gaseous CH3CH2CHCH2CH3; ωB97M-V//ωB97X-D3(BJ) (remark: not checked against measurements); IE_ad 7.00 eV